First-principles data

- bare Ru(0001), 1-hexene adsorbed, 1.01 nm² cell, gas at 10 Pa: transition-state theory on optB88-vdW//r2SCAN+rVV10 (remark: not checked against measurements) log10 of the equilibrium fractional coverage by the intact molecule, ignoring reactions (250 °C) 0.0
- InGaZnO4 in a low-density amorphous state at 5.24 g/cm³, O atom (bonded to 1 In, 1 Ga and 1 Zn; 3.63 Å from the defect) at an O vacancy holding one H (charge +1; as H on metal; the missing O was bonded to 2 Ga and 1 Zn; nearest metals Ga at 1.9 Å, Zn at 2.7 Å, Ga at 3.1 Å, Zn at 3.2 Å and Ga at 3.3 Å): LAK on r2SCAN geometries (remark: such values missed their lab check; a learned potential made the glass) quadrupole coupling C_Q of ¹⁷O 5.79 MHz
- Ni1 Si1 (#62), Sn dopant on a Ni site: PBEsol on r2SCAN geometries (remark: not checked against measurements) solution energy (against bulk Sn and bulk Ni) 4.37 eV
- w-GaN:La with La at 16.7% of cation sites, (0001) film under -1% biaxial strain, one quasirandom Ga40La8N48 supercell, lowest of the unconstrained polarization-reversal paths found, 48 f.u. reversed: LDA (remark: not checked against measurements) switching barrier 79.0 meV per formula unit
- In-Ga-Zn oxide (amorphous, 1:1:4 metal atomic ratio), O atom (bonded to 4 Zn; 3.22 Å from the defect) at an O vacancy (charge 0; the missing O was bonded to 1 In, 1 Ga and 2 Zn; nearest metals Ga at 1.6 Å, Zn at 1.7 Å, In at 2.4 Å, Zn at 2.6 Å and Zn at 3.3 Å): HSE06 on r2SCAN geometries (remark: such values missed their lab check; a learned potential made the glass) quadrupole coupling C_Q of ¹⁷O -2.71 MHz
- Al(CH3)2I(ads) → Al(CH3)2(ads) + I(ads) on Al-terminated Al3Ti(110): r2SCAN+rVV10//rev-vdW-DF2 (remark: the same calculation in rev-vdW-DF2 missed its lab check; an adsorbate has partly split; no saddle, as the path falls straight to the products; further bonds break past the saddle; the top lies below the separated reactants or products) energy of the proposed path's top above the adsorbed reactant -0.11 eV
- amorphous InGaO_x (In/Ga = 2/1), Ga atom (bonded to 4 O; 3.96 Å from the defect) at an O vacancy holding one H (charge +1; as H on metal; the missing O was bonded to 3 In and 1 Ga; nearest metals In at 2.1 Å, Ga at 2.1 Å, In at 2.4 Å, In at 2.6 Å and In at 3.3 Å): r²SCAN (remark: such values missed their lab check; a learned potential made the glass; the sign means little, as η is near 1) quadrupole coupling C_Q of ⁷¹Ga -11.5 MHz, field-gradient asymmetry η 0.98
- COS adsorbate on non-crystalline HfO2 with an areal density of 6.7 OH groups per nm², coverage 0.84 × 10¹⁴ cm⁻², molecular state: rev-vdW-DF2//r2SCAN+rVV10 (remark: not checked against measurements; one small patch, and a learned potential made the glass) adsorption energy (negative if bound) -0.42 eV
- hydrolysis of the Si–O bond in the SiO2 cluster model Si(OH)2F-OSi(OH)3 by H2O in aqueous solution, associative mechanism, in pure water, 3 extra water molecules treated explicitly: DLPNO-CCSD(T)/CBS//B3LYP-D4 plus ωB97M-V/SMD solvation (remark: this method missed its lab check; in ωB97M-V/SMD it lies below a neighboring minimum, so is no barrier from that side) Gibbs energy of the second transition state relative to the separated reactants (H transfer, 25 °C) 51.7 kJ/mol, Gibbs energy of the third transition state relative to the separated reactants (H transfer, 25 °C) 60.2 kJ/mol
- an isolated pair of neutral Pt and Au atoms, lowest electronic state found, spin-unrestricted: scalar-relativistic ωB97M-V (remark: unlike r2SCAN's) net number of unpaired spins (1.3 Å apart) 3
- the reaction CHOH* → COH* + H* on Mo(110): harmonic transition-state theory on RPBE//rev-vdW-DF2 log10 of the forward rate constant in s⁻¹ (200 °C) 13.0, log10 of the forward rate constant in s⁻¹ (300 °C) 13.1, log10 of the forward rate constant in s⁻¹ (400 °C) 13.1, log10 of the backward rate constant in s⁻¹ (300 °C, per site at unit coverages) 4.1
- H-WSTe/WSe2 van der Waals bilayer (AbA BaB, upper layer ordered Te-W-S from the interface), site letters run upward, cations lowercase and anions uppercase, layers constrained to equal in-plane lattice constants: rev-vdW-DF2 (remark: not checked against measurements) valence band maximum relative to the vacuum above -6.001 eV, conduction band minimum relative to the vacuum above -5.115 eV
- amorphous In-Ga-Zn oxide (In:Ga:Zn = 4:2:3), O atom (neighbours Ga at 1.87 Å (which has 4 O), In at 2.04 Å (5 O), In at 2.19 Å (6 O)), defect-free, quenched sample 1, 1 eV broadening, energy scale calibrated to ZnO's measured peak: r2SCAN with a full core hole (remark: not checked against measurements; a learned potential made the glass) peak cross-section of the O K-edge absorption (1st of 2 peaks) 1.02 Mb, peak cross-section of the O K-edge absorption (2nd of 2 peaks) 0.94 Mb
- CsCl-type MgAg, crystal structure from r2SCAN: GGA-PBEsol mean Fermi velocity 13.4 ×10⁵ m/s
- otherwise H-covered Si(110), band of the bend of SiH bonded to Ge and two Si (2 modes per cell) at the reacting site after the step Cl* + H* → HCl(g) (at two bonded surface atoms (Ge-Cl and Ge-H)), 1.3 nm² cell: r2SCAN+rVV10 (remark: the product may have lower forms) harmonic wavenumber (intensity-weighted mean) 614 cm-1, harmonic wavenumber with D in place of H 454 cm-1
- β-Si3N4(0001) with 6.0 NH2 and 6.0 NH per nm², band of the C-H stretch of CH3 bonded to N (the lower in wavenumber of 2 such; 2 modes per cell) at the reacting site after the step N-H* + SiMe3(NMe2) → N-SiMe2(NMe2)* + CH4, 1.5 nm² cell: r2SCAN+rVV10 (remark: the product may have lower forms) mean length of the stretching bonds 1.103 Å, Cartesian force constant between the bond's two atoms (along the bond) 26.8 eV/Å²
- free-standing Hf0.5Zr0.5O2 slab (parent phase: polar orthorhombic Pca21, orientation: (100), cation layers: 6), polar axis c, Hf and Zr in alternate planes, 1×2 cell, bare, doped with 1 Sr for Hf and 1 O vacancy per 51 Å² cell, dopants in the outermost cation layer at the face with the lower vacuum level before doping: LDA on r2SCAN+rVV10 geometries (remark: the same calculation in r2SCAN+rVV10 missed its lab check) segregation energy from the film's middle (negative if favorable) -2.054 eV per Sr
- gaseous SiH2FCl, name: chlorofluorosilane: ωB97M-V//ωB97X-D3(BJ) Cl 3p share of the orbital emptied by vertical ionization 61 %, H 1s share of the orbital emptied by vertical ionization 30 %, Si 3p share of the orbital emptied by vertical ionization 4 %, root-mean-square radius of the orbital emptied by vertical ionization 1.8 Å
- clean Rh(111) surface, F atom (bonded to 2 Rh of the surface) of reacted NF3 (split into N (on Rh) and 3 × F (on Rh)), surface coverage 1.01 nm⁻²: PBEsol ΔSCF on r2SCAN+rVV10 geometries (remark: its lab check passed, but had no case like this; other products may be lower) core-level F 1s binding energy (from the Fermi level, calibrated to one measured line) 682.59 eV
- In-Ga-Zn oxide (amorphous, 2:1:1 metal atomic ratio), Zn atom (neighbours O at 1.94, 1.98 and 1.98 Å; H at 1.61 Å; nearest metal Zn at 2.82 Å; 1.61 Å from the defect) at interstitial H (charge -1; as H on metal; nearest metals Zn at 1.6 Å, Zn at 1.7 Å, In at 2.6 Å, Ga at 2.9 Å and Zn at 3.2 Å): LAK on r2SCAN geometries (remark: such values missed their lab check; a learned potential made the glass; usually not the lowest form at this charge; includes a lasting rearrangement of the glass) quadrupole coupling C_Q of ⁶⁷Zn 9.1 MHz, field-gradient asymmetry η 0.77
- SiH4 on the Si-terminated tetragonal MoSi2(112) surface at an initial O coverage of 12.1 atoms/nm², supercell area of 1.24 nm²: RPBE//rev-vdW-DF2 (remark: the same calculation in rev-vdW-DF2 missed its lab check on clean surfaces; the surface itself rearranges; the layer has a lower arrangement that the search missed; may include a further rebuilding of the surface; it binds differently on the clean surface) change in adsorption energy from the clean surface (positive if weaker) -0.08 eV
- dissociation of adsorbed HCO into adsorbed CH and O on the Al/Sc-terminated Al3Sc(111) surface: harmonic transition-state theory on r2SCAN+rVV10//rev-vdW-DF2 (remark: the same calculation in rev-vdW-DF2 missed its lab check on barriers) log10 of the forward rate constant in s⁻¹ (200 °C) 11.7, log10 of the forward rate constant in s⁻¹ (300 °C) 12.0, log10 of the forward rate constant in s⁻¹ (400 °C) 12.2, log10 of the backward rate constant in s⁻¹ (300 °C, per site at unit coverages) -6.8
- the gas-phase reaction NbF4(NiPr2) → NbF4 + NiPr2: a collision-limit estimate on r2SCAN-D4//PBE0-D3(BJ) (remark: not checked against measurements) log10 of an upper bound on the high-pressure rate constant in s⁻¹ (200 °C) -12.9, log10 of an upper bound on the high-pressure rate constant in s⁻¹ (300 °C) -7.1, log10 of an upper bound on the high-pressure rate constant in s⁻¹ (400 °C) -3.1
- gaseous RuOBr3⁻, singlet, anion of: tribromooxoruthenium: ωB97X-D3(BJ) Ru-O distance 1.628 Å, Ru-Br distance (center to ligand) 2.413 Å, Br-Ru-Br angle 100 degrees, Br-Ru-O angle 118 degrees
- AlH2F adsorbed on Al-terminated Al3Ta(110): detailed balance with unit sticking on optB88-vdW//rev-vdW-DF2 (remark: the same calculation in rev-vdW-DF2 missed its lab check on binding energies) log10 of the desorption rate constant in s⁻¹ (200 °C) -3.3, log10 of the desorption rate constant in s⁻¹ (300 °C) 0.2, log10 of the desorption rate constant in s⁻¹ (400 °C) 2.7
- chlorine interstitial (Cl_i) in a-In-Ga-Zn-O with In:Ga:Zn = 3:2:1, charge -1, as a chloride ion, with Cl bonded to In at 2.47 Å, In at 2.57 Å, In at 2.82 Å: r²SCAN (remark: a learned potential made the glass) highest harmonic wavenumber of the defect's atoms, with the host held 343 cm-1, Bader charge of that Cl -0.69 e
- bond scission in a free W(C2H4)(CO)5 molecule to form W(C2H4)(CO)4 and CO: r2SCAN-D4//ωB97X-D3(BJ) (remark: not checked against measurements) bond dissociation energy at 0 K 1.72 eV
- wurtzite Al0.75Sc0.25N with P on 8.33% of the anion sites, stress-free, one quasi-random Al36Sc12P4N44 cell, single domain: r²SCAN (remark: not checked against measurements) elastic constant C11 309 GPa, elastic constant C12 145 GPa, elastic constant C13 109 GPa, elastic constant C33 249 GPa, elastic constant C44 97 GPa
- Mo2 N1 (#141), Mn diffusion by exchange with a vacancy, replacing molybdenum, with a molybdenum-site vacancy as its partner: RPBE on r2SCAN geometries (remark: not checked against measurements; the host's order may not be its lowest; the perfect host can distort, which makes this less sure; the ideal crystal is unstable in this method; may not be converged with the cell's size) solute-vacancy binding energy (positive if they attract) -0.21 eV
- gaseous PFCl⁻, anion of: chlorofluorophosphorus: ωB97M-V//ωB97X-D3(BJ) ground-state spin multiplicity 1
- reaction Ti(N(CH3)2)2* + H* → Ti(N(CH3)2)* + HN(CH3)2* on Si-terminated TiSi(210) (axes b < c < a): harmonic transition-state theory on rev-vdW-DF2 (remark: this method missed its lab check on barriers; only an estimate, as no saddle converged) log10 of the backward rate constant in s⁻¹ (300 °C, per site at unit coverages) 6.8
- bare Ta(110), O atom (in OH; bonded to H, and to 3 Ta of the surface) of reacted acetic acid (split into C2H3O (on Ta) and OH (on Ta)), coverage 0.81 per nm²: r2SCAN+rVV10 (remark: other products may be lower) bond length O-H 0.96 Å, shortest bond length O-Ta (to the surface) 2.20 Å, longest bond length O-Ta (to the surface) 2.28 Å, height above the adsorbate-free surface's top heavy atom 1.4 Å